L12 PtNi₃ [Pm-3m], +2% biaxial strain in the (111) plane by PBEsol+SOC -> electronic DOS in a window of about ±0.2 eV centered on the Fermi energy 1.695 states/eV per atom, highest spin magnetic moment among all atomic sites 0.655 μ_B, maximum absolute local orbital moment 0.107 μ_B
Ge1 In2 Sn1 Te4 [P2/m] by WC -> electronic DOS in a window of about ±0.2 eV centered on the Fermi energy 0.438 states/eV per atom
MoPtGa [Cmmm], on the lattice of MoPtAl by optB88-vdW -> electronic DOS in a window of about ±0.2 eV centered on the Fermi energy 0.540 states/eV per atom
Co2 Ga4 Ir1 Ni1 [R-3m] by LDA -> electronic DOS in a window of about ±0.2 eV centered on the Fermi energy 0.585 states/eV per atom, spin polarisation near the Fermi level -20.90 %, highest spin magnetic moment among all atomic sites 0.454 μ_B
Au2 Pd1 Sn4 [R-3m] by HSE -> electronic DOS in a window of about ±0.2 eV centered on the Fermi energy 0.368 states/eV per atom
Mn4 Ni1 Ta5 [P4/mmm], at 16 GPa by WC -> electronic DOS in a window of about ±0.2 eV centered on the Fermi energy 0.561 states/eV per atom
In1 Mg5 [Amm2] by r²SCAN+SOC -> electronic DOS in a window of about ±0.2 eV centered on the Fermi energy 0.406 states/eV per atom
Al2 Au3 Sr1 [P6/mmm] by GGA-PBEsol (remark: doubtful) -> electronic DOS in a window of about ±0.2 eV centered on the Fermi energy 0.368 states/eV per atom
Cu2Ag [P63/mmc] by vdW-DF-C09 -> electronic DOS in a window of about ±0.2 eV centered on the Fermi energy 0.257 states/eV per atom
antiperovskite Sc3InN [Pm-3m], +1.5% uniaxial strain along [001] by HSE -> electronic DOS in a window of about ±0.2 eV centered on the Fermi energy 0.398 states/eV per atom
Pd2 Ti1 Zr1 [P4/mmm], -0.5% biaxial strain in the (001) plane by MS-PBEl -> electronic DOS in a window of about ±0.2 eV centered on the Fermi energy 0.814 states/eV per atom, ⟨vF⟩ 4.112 10⁵ m/s, E_strain 0.520 meV/atom, average in-plane stress (tensile positive) -1.070 GPa
Ba2 F2 O2 Pd1 [I4/mmm] by optB88-vdW -> electronic DOS in a window of about ±0.2 eV centered on the Fermi energy 0.552 states/eV per atom
Ba2 Br1 Cl1 Cu1 O2 [I4mm], on the lattice of Sr2CuO2ClBr by GGA-PBEsol -> electronic DOS in a window of about ±0.2 eV centered on the Fermi energy 0.115 states/eV per atom
S [P42/mnm], at 4 GPa by TASK (remark: doubtful) -> electronic DOS in a window of about ±0.2 eV centered on the Fermi energy 0.505 states/eV per atom, ⟨vF⟩ 5.905 10⁵ m/s
Cu1 Lu1 O3 [R-3c], on the lattice of LaCuO3 by MS-B86bl -> electronic DOS in a window of about ±0.2 eV centered on the Fermi energy 0.266 states/eV per atom
In2 Ni3 [P-3m1] by GGA-PBEsol -> electronic DOS in a window of about ±0.2 eV centered on the Fermi energy 0.802 states/eV per atom